Q: What does r2SCAN give for La replacing Zr in monoclinic Rb2Ag2ZrS2Se2 (space group C2) (1 of 4 replaced)?
A: The lattice constant a is 6.217 Å, the lattice constant b is 13.79 Å, the lattice constant c is 6.221 Å, the mean distance from the doped site to its 4 nearest neighbours is 2.767 Å and the change in volume per atom is 1.750 %.

Task: estimate the HSE06 result for monoclinic Ag8SbP2 (space group C2/m).
Answer: density of states within about 0.4 eV of the Fermi level 0.182 states/eV per atom

Task: estimate the r2SCAN+SOC result for a (111)-oriented cubic Fr2TaCl6 surface (space group Fm-3m) (12.0 Å thick layer).
Answer: surface energy 0.09 J/m2

Task: estimate the SG4 result for the (001) surface of Sr2SnS3 (space group C2/c) (4.0 Å film).
Answer: electron affinity 2.66 eV

Task: estimate the HSE06 result for hexagonal K6InTe4Cl (space group P6_3mc).
Answer: calculated widest gap near the Fermi level 2.873 eV and calculated gap between filled and empty levels 2.873 eV

Q: What does PET-OMat-S (machine-learned potential) give for a neutral Zn vacancy (5-fold site) in Sr3YZn4 (space group P4/mmm) (32-atom cell, from the pure elements)?
A: The formation energy is 1.10 eV.

Task: estimate the PBEsol result for monoclinic K3ScH2F4 (space group C2/m).
Answer: calculated band gap 3.67 eV

Q: What does PBEsol give for a (10-10)-oriented trigonal TiRu3Al2 surface (space group P-3m1) (11.1 Å thick layer)?
A: The calculated band gap is 0.00 eV.

Q: What does r2SCAN give for a (110)-oriented tetragonal WPd3Cu2 surface (space group P4/mmm) (3.9 Å thick layer)?
A: The work function is 4.81 eV.

Q: What does r2SCAN give for a neutral vacant Sc site (14-fold site) in rhombohedral Sc3Pt4In (space group R-3m) (supercell of 32 atoms)?
A: The mean outward shift of the defect site's first shell of neighbours is -0.056 Å and the largest shift of a host atom is 1.006 Å.

Task: estimate the PET-MAD-S 1.6 (machine-learned potential) result for the (10-11) surface of Ti8Ta6Al (space group R-3) (11.8 Å film).
Answer: surface energy 2.55 J/m2

Task: estimate the HSE06 result for monoclinic Au4Ag2LiCd2 (space group Cm).
Answer: density of states within about 0.4 eV of the Fermi level 0.232 states/eV per atom and energy of mixing from Au4Ag2Li3 and Au4Ag2Cd3 in the C2/m structure -9.003 meV/atom